1. tetragonal NbGeAs (space group #107): DFT-r2SCAN volume 16.4 Å³ per atom